[transition-state theory on RPBE//r2SCAN+rVV10] amorphous-phase Al2O3, θ(F) = 7.2 nm⁻², ligand transfer F* + SiHCl(CH3)2 → Cl* + SiHF(CH3)2, which hands Cl to a top Al atom (originally bonded to 2 O and 2 F), in-plane supercell area: 1.11 nm2 (remark: r2SCAN+rVV10 missed its lab check on barriers; one patch of a glass that a learned potential made; the barrier may be largely the molecule's release from another site; the surface is metastable, as it has a lower form): log10 r (r in s⁻¹ per free site) from the gas phase at 1 Torr, 150 °C = -10.2, log10 r (r in s⁻¹ per free site) from the gas phase at 1 Torr, 250 °C = -8.2, log10 r (r in s⁻¹ per free site) from the gas phase at 1 Torr, 350 °C = -6.9
[rev-vdW-DF2] one Al atom on a substrate-free 1H-NbS2 single layer with an isolated S vacancy in the upper atomic plane of S, adsorption geometry, approach from the underside (remark: the same calculation in r2SCAN+rVV10 missed its lab check): vertical displacement from the sheet midplane, upward positive = -3.08 angstrom
[B2GP-PLYP-D3(BJ)//ωB97X-D3(BJ)] gas-phase dissociative electron attachment e⁻ + SnMe(OH)3 → Sn(OH)3 + CH3⁻ (remark: not checked against measurements): thermochemical threshold at 0 K = 2.93 eV
[rev-vdW-DF2] 0°-aligned SnSe2 van der Waals bilayer with no lateral offset (AbC AbC), stacking listed bottom to top, anions in uppercase (remark: not checked against measurements): valence band maximum with respect to the top-surface vacuum level = -6.102 eV, conduction band minimum relative to the top vacuum level = -5.557 eV
[PBE0-D3(BJ) on r2SCAN+rVV10 geometries] organosilicate glass (SiCOH) with CH3/Si = 1 (Si22C22O33H66 model), reaction Si-CH3 + H2O → Si-OH + CH4 of one molecule with one Si-CH3 bond, attack at the Si of one SiO3C1 unit, 1.83 Å bond picked for low final-state energy, leaving C attached to 3 H and 1 Si at 108°, 111° and 113° to this bond (remark: barely checked against measurements; the glass is a bond-switching model; probably about 0.2 eV too low, to judge by coupled cluster on molecules): saddle-point energy (isolated molecule + pristine glass taken as zero) = 2.06 eV, transition-state energy above the molecule's lowest state beside the bond = 2.10 eV
[r2SCAN] amorphous InGaZnO4 (a-InGaZnO4), O atom (bonded to 3 In; 2.76 Å from the defect) at interstitial H (charge -1; as H on metal; nearest metals Ga at 1.6 Å, Ga at 2.6 Å, In at 2.7 Å, Zn at 2.9 Å and Ga at 3.0 Å) (remark: such values missed their lab check; a learned potential made the glass; usually not the lowest form at this charge): ¹⁷O quadrupole coupling C_Q (eQV_zz/h) = 4.71 MHz, asymmetry ηQ of the quadrupole coupling tensor = 0.52
[PBEsol] α-cristobalite SiO2(101) with 4.9 single silanols per nm², band of the rock of CH3 bonded to N (the 3rd highest in wavenumber of 4 such; one mode per cell) at the reacting site after the step O-H* + SiMe2(NMe2)2 → O-SiMe2(NMe2)* + HNMe2, 1.6 nm² cell (remark: not checked against measurements; the product may have lower forms; rough, from few k-points): in-plane IR intensity per cell (x + y) = 10 km/mol
[LAK + Boltzmann transport] bcc Mo(211) with a single Si adatom per supercell, A = 146 Å² per surface cell (remark: the same calculation in r2SCAN missed its lab check): non-specularity 1 − p of electron scattering (0 if specular) = 0.580, Δρ·d per surface, thick-film limit, averaged over current directions = 6.87 μΩ cm nm, Δρ·d per surface, thick-film limit, I ∥ [1-1-1] = 6.21 μΩ cm nm, Δρ·d per surface, thick-film limit, I ∥ [01-1] = 7.54 μΩ cm nm, diffuse surface scattering cross section per defect = 31.4 Å², excess ρ·t over the clean surface for a normalized defect density of 1 nm⁻² = 3.72 μΩ cm nm
[HSE06] monoclinic HfO2 (space group P21/c), F on O's site next to interstitial H, on the O site with 3 Hf neighbours at a mean 2.08 Å, net spin 1 μB at charge -1 and 0 μB at charge -2, in a metastable form at charge -2 (remark: one charge is never the lowest (negative U); one charge would lose its carrier to a band; from an extrapolated curve; such barriers missed their lab check, and real ones can be far lower): Eb (Marcus), electron capture, q = -1 = 0.20 eV
[HSE06 (partly with r2SCAN force constants) + T-matrix and Boltzmann transport] bixbyite In2O3 (space group Ia-3), Ga on In's site, S6-symmetric In site, charge +2, no free-carrier scattering, 1e20 defects/cm³ (remark: the same calculation in r2SCAN missed its lab check on dopants that give free carriers; the defect's scattering is probably a little low; rough, as an atom is too loosely held to be harmonic): mean phonon-defect scattering rate τ⁻¹ at a frequency of 0.5 THz = 0.17 ns⁻¹, mean phonon-defect scattering rate τ⁻¹ at a frequency of 1 THz = 3.0 ns⁻¹, mean phonon-defect scattering rate τ⁻¹ at a frequency of 1.5 THz = 19 ns⁻¹, mean phonon-defect scattering rate τ⁻¹ at a frequency of 2 THz = 75 ns⁻¹, mean phonon-defect scattering rate τ⁻¹ at a frequency of 3 THz = 140 ns⁻¹, mean phonon-defect scattering rate τ⁻¹ at a frequency of 4 THz = 120 ns⁻¹
[r2SCAN+rVV10] pristine (110) facet of InP, reaction H2S(g) → SH* + H* (dissociative adsorption; SH goes to the In atom and H to the P atom) at two bonded surface atoms (bare In and bare P), computational cell spanning 1.47 nm^2: transition-state shift in the cell's outward dipole with respect to the surface before the reaction step = -0.10 e Å, change in the cell's outward dipole (with the products adsorbed, from the surface before the step) = -0.22 e Å
[r2SCAN+rVV10] bare silicon (001) surface with a 2×1 reconstruction, band of the scissor of AsH2 bonded to Ge (one mode per cell) at the reacting site after the step AsH3(g) → AsH2* + H* (at neighbouring atoms of two dimers in one row (bare Ge and bare Ge)), slab model with a cell area of 2.4 nm² (remark: not checked against measurements; this method's intensities are noisy on Si and Ge, and weak ones by twofold or more; the product may have lower forms): integrated IR absorption intensity per cell, polarised along the surface normal = 0.4 km/mol
[RPBE//rev-vdW-DF2] N-N bond scission in adsorbed N2 to give 2 N* on Ni(111): transition-state energy relative to the adsorbed reactant = 2.41 eV, transition-state level on the energy profile, with the gas-phase reactant as zero = 2.32 eV
[RPBE on rescaled rev-vdW-DF2 geometries] interstitial nitrogen impurity just beneath the (0001) face of ruthenium, 1.7 nitrogen atoms per nm², in the most stable of the sites lying up to 2.15 Å under the surface (remark: the same calculation in rev-vdW-DF2 missed its lab check on pure metals): E_abs(N) vs. NH3(g) − 3/2 H2(g) (exothermic if < 0) = 2.32 eV, energy relative to adsorbed N = 2.31 eV
[B3LYP-D4/C-PCM] the first intermediate in the aqueous cleavage of the Si-O bond of Si(OH)3-OSi(OH)3 (a cluster model of SiO2) by acid hydrolysis with H3O⁺, 4 further explicit waters, etchant at 1 mol/L, associative path; at this point: adduct: Si–O_LG distance (LG: leaving group) = 1.636 angstrom
[CCSD(T)//ωB97X-D3(BJ)] gaseous NMe, name: methylnitrogen (remark: not checked against measurements): vertical ionization potential = 11.04 eV, adiabatic IE with rearrangement upon ionization = 7.60 eV